First-principles data

Formula; Space group; Case; Method; Remark; Surface energy [J m-2]
LiMgCuAl; F-43m; (221) surface; r²SCAN; -; 1.1
Li3Bi3Te2O12; Ia-3d; (110) surface; GGA-PBEsol; -; 0.7
(10-11) GaPt7O15F surface; R3, no. 146; -; r²SCAN; -; 1.4
(0001) rhombohedral Al4C3 surface; -; -; r²SCAN; -; 1.2
(101) Al2SF4 surface; P42/n, no. 86; -; r²SCAN; -; 0.5
(001) Ir4LaCsGe2Si2 surface; P4mm, no. 99; -; r²SCAN; -; 0.3
(0001) Al3MgAs3Te surface; P3m1, no. 156; -; r2SCAN+rVV10; may be polar; 0.7
Ti3ZnO; Cmcm; (001) surface; r²SCAN; -; 2.0
(100) ScHgO2 surface; C2/m, no. 12; -; r²SCAN; -; 0.7
(20-21) TaAlN2 surface; P63/mmc, no. 194; -; r²SCAN; may be polar; 2.7
(100) RuNi8 surface; I4/mmm, no. 139; -; r²SCAN; -; 2.5
(10-3) Sc7Y3O14 surface; Cm, no. 8; -; r²SCAN; -; 1.4